Simulation summary

Compound; Space group; System; Functional; Remark; Shortest Ge–neighbor distance in the first coordination shell [angstrom]; Longest center-to-vertex distance in the Ge coordination polyhedron [angstrom]
magnesium germanium nitride; R3m; under biaxial strain of +1.5% in the (0001) plane, other dimensions fixed; DFT (PBEsol); doubtful; 1.766; 1.766